Calculated properties

The etch step (*Si)2(*SiF)Si• + XeF2(g) → (*Si)2(*SiF)SiF + XeF(g) (the dangling bond taking F from XeF2) on F-terminated Si(100)-(2×1) (one F per dimer atom) (1.18 nm² cell) was studied in rev-vdW-DF2//r2SCAN+rVV10 (remark: r2SCAN+rVV10 missed its lab check on barriers; no saddle was found; semilocal DFT tends to lower or remove radicals' barriers; the barrier from the intact adsorbed state is unknown), where its overall barrier height (greatest energy of any state above any preceding one, desorption steps included) equals 0.11 eV.